{"formula": "L10 TaIr", "xc": "PET-MAD-S 1.6 (machine-learned potential)", "remark": "without LO-TO splitting", "top zone-centre optical mode [cm^-1]": 142}
{"formula": "BeHF", "sg": "I212121", "xc": "B1WC", "calculated energy gap [eV]": 7.6}
{"formula": "CsHS", "sg": "P21/m", "xc": "r2SCAN meta-GGA", "static relative permittivity": 7}
{"formula": "La2AgNiSb2", "sg": "P-6m2", "xc": "r2SCAN meta-GGA", "product of resistivity and electron mean free path along the c direction [10⁻¹⁶ Ω m²]": 37.45}
{"formula": "NaSr2InI5Br", "sg": "P1", "xc": "r2SCAN meta-GGA", "E_form [eV atom⁻¹]": -1.8}
{"formula": "Ca2Mg2Ag3AuZn2", "sg": "C2", "xc": "MACE-MPA-0 (machine-learned potential)", "highest phonon frequency at q = 0 for the cell used in the calculation [cm^-1]": 210.2, "mixing energy relative to CaMgAu2Zn and CaMgAg2Zn in the I-4m2 structure [meV per atom]": -4.786}
{"formula": "HfNb2Mo", "sg": "P4/mmm", "case": "+3% shear strain between [001] and [100]", "xc": "HSE06 hybrid DFT", "remark": "without LO-TO splitting", "top zone-centre optical mode [cm^-1]": 227}
{"formula": "Cs2RbK3TeS2Se3", "sg": "P1", "xc": "HSE06 hybrid DFT", "density ρ [g/cc]": 3.112, "mean nearest-neighbor separation [Å]": 2.894, "cell parameter a [Å]": 8.331, "unit-cell parameter b [Å]": 8.341, "unit cell dimension c [Å]": 8.391, "mean bond length at the Rb site for 12-fold coordination [Å]": 4.067}
{"formula": "SnSi9", "sg": "Imm2", "xc": "HSE06 hybrid DFT", "calculated minimum direct energy gap [eV]": 0.891}
{"formula": "Lu2OSeF2", "sg": "R-3m", "case": "on the lattice of La2OSeF2", "xc": "HSE06 hybrid DFT", "calculated energy gap [eV]": 2.6}
{"formula": "La2ScGa2", "sg": "Immm", "xc": "GGA-PBEsol", "lowest optical phonon frequency at Γ (imaginary shown as negative) [cm^-1]": 51.95, "electron-phonon coupling strength λ": 0.703, "conduction-electron mean free path at 300 K [nm]": 2.557}
{"formula": "Cs3Ta2BiO9", "sg": "P-3m1", "xc": "vdW-DF-C09", "calculated energy gap [eV]": 0.5}